{"formula": "monoclinic magnesium selenide (MgSe)", "sg": "#10", "xc": "hybrid DFT (HSE06)", "computed smallest direct band-gap energy Eg,dir [eV]": 2.89, "computed electronic band gap Eg with SOC included [eV]": 2.82, "measured": "MgSe (zinc blende, F-43m): band gap 4.05 eV (300 K); MgSe (zincblende, F-43m): band gap 4.0 eV"}
{"formula": "rhombohedral ordered GaGe₀.₅Si₀.₅Se", "sg": "#166", "xc": "hybrid DFT (HSE06)", "computed smallest direct band-gap energy Eg,dir [eV]": 1.21, "computed electronic band gap Eg with SOC included [eV]": 1.10}
{"formula": "rhombohedral Ac₂MgTiO₆", "sg": "#148", "xc": "hybrid DFT (HSE06)", "computed smallest direct band-gap energy Eg,dir [eV]": 5.01}
{"formula": "orthorhombic potassium oxalate (K₂C₂O₄)", "sg": "#55", "xc": "hybrid DFT (HSE06)", "computed smallest direct band-gap energy Eg,dir [eV]": 4.38}